Computed values

Crystal  Case  Method  Remark  Result
HfO2:Sr (3.12 cat%) in the monoclinic P21/c phase with compensating V_O on 1.56% of sites  epitaxially strained to the (111) plane of the polar phase at -2% biaxial strain, in its own lowest-energy orientation, single Hf31SrO63 SQS  r2SCAN+rVV10  the monoclinic phase is strongly distorted  ECN of Sr 5.9; mean bond length of strontium atoms 2.401 Å; ECN of Hf 6.3; mean bond length of hafnium atoms 2.107 Å; ECN of O 3.2; mean bond length of oxygen atoms 2.113 Å
perovskite SrTiO3 with 3 Ba for Sr in 4 formula units  lowest arrangement found, (110) film at 0% biaxial strain, space group Pm  r2SCAN+rVV10  not checked against measurements; for one orientation of the dopants  ECoN(Sr) 11.7; Δr_max(Sr) from the ideal site 0.13 Å; avg. bond distance for Ti 1.955 Å; minimum first-shell bond length R_min of Ti 1.872 Å; ECoN(Ti) 5.4; Δr_max(Ti) from the ideal site 0.17 Å